DFT results

Al1 In2 Sb3(112) surface (space group I-4m2) by r2SCAN → surface energy 0.62 J/m2
CsSbS2 (space group P21/c), (10-2) surface by r2SCAN+rVV10 → surface energy 0.27 J/m2
Au1 Ge2 Ni1(10-10) surface (space group P-3m1), no spin by r2SCAN → surface energy 0.98 J/m2
Nb1 W4(310) surface (space group C2/m) by r2SCAN → surface energy 3.51 J/m2